First-principles data

| compound | space group | system | theory | remark | result |
|---|---|---|---|---|---|
| TiCaBr6 | R-3 | - | GGA-PBEsol | - | cell volume per atom 28.8 Å^3/atom |
| Sb2AsS2 | C2/m | - | optPBE-vdW | - | computed band gap E_g 0.19 eV |
| InNi2U2 | P4/mbm | - | HSE | - | net spin moment 0.87 μB/atom |
| ordered PbS0.2Te0.4Se0.4 | Imm2 | under uniaxial strain of +0.5% in the [010] direction | HSE | - | d_max from Pb to its first coordination shell 3.237 Å |
| Ba2LuRuO6 | P4/mmm | - | SevenNet-l3i5 (machine-learned potential) | - | bulk modulus 125 GPa |
| Sc3Y3C2 | C2/m | C2/m ordering, 61% unlike pairs | GGA-PBEsol | - | bulk modulus 64 GPa |
| CdInGaGeN4 | I-4 | -2% uniaxial strain along [100] | MS0 | - | cell volume per atom 13.1 Å^3/atom |
| YOs2GeP | I4mm | - | vdW-DF2 | - | density of states N(E) averaged over approximately E_F ± 0.2 eV 0.360 states/eV per atom |
| A15 Mo3Ge | - | under an applied pressure of 3 GPa | r²SCAN | - | cell volume per atom 14.9 Å^3/atom |
| In2Cu4Au3 | C2/m | - | HSE | - | cell volume per atom 15.9 Å^3/atom |
| Cd4MnPd5 | P4/mmm | spins alternating (100) planes | GGA-PBEsol | doubtful | energy difference ΔE with respect to the ferromagnetically initialised state -21.95 meV per Mn atom |
| Fe6Hf2B | Fm-3m | - | PET-OMat-S (machine-learned potential) | - | lowest optical phonon frequency at Γ (imaginary shown as negative) 59.02 cm-1 |
| VNb2Ta2C5 | R3m | - | vdW-DF-C09 | doubtful: it includes the strain energy of another functional's geometry | E_f -0.67 eV per atom |
| In2Zr3S6 | C2/m | - | GGA-PBEsol | - | cell volume per atom 22.5 Å^3/atom |
| PbAg2SSe2 | Cmc21 | - | r²SCAN | - | cell volume per atom 27.7 Å^3/atom |
| vanadium diselenide (VSe2) | P-3m1 | spin-polarized, FM | HSE06+D3(BJ) | - | largest atomic spin magnetic moment 1.556 μB |